Compound	Symmetry	System	Method	Remark	Result
LiInTe2	P-3m1, No. 164	-	GAM	-	volume 30 Å³ per atom
RbNaBr2	P4/nmm, No. 129	-	HSE06 hybrid DFT	-	density 2.949 g/cm³; mean distance to the nearest neighbour 2.948 Å; lattice constant a 5.385 Å; lattice constant c 10.42 Å; mean distance from Na to its 5 nearest neighbours 2.836 Å
CdCN2	R-3m, No. 166	+0.5% (0001) biaxial strain	DFT (PBEsol)	without LO-TO splitting	highest zone-center phonon frequency 2012 cm⁻¹
Mg3InN3	P4/mmm, No. 123	-	SevenNet-0 (machine-learned potential)	-	formation energy -0.3 eV per atom
BaPbLu4O8	Amm2, No. 38	(001)-plane biaxial strain: +3%, cell clamped out of plane	CHGNet 0.3.0 (machine-learned potential)	-	energy relative to the unstrained cell 17.62 meV/atom; mean in-plane stress, positive in tension 6.415 GPa
Cd2Hg2SeTe3	R3m	-	DFT (PBEsol)	-	calculated band gap 0.0 eV
rock-salt ZnS	Fm-3m, No. 225	-	DFT-LDA	-	density of states within about 0.2 eV of the Fermi level 0.255 states/eV per atom; mean Fermi velocity 3.885 10⁵ m/s
Ti3Cu2Al3	P3m1	-	r2SCAN meta-GGA	-	net magnetic moment 0.3 μB per atom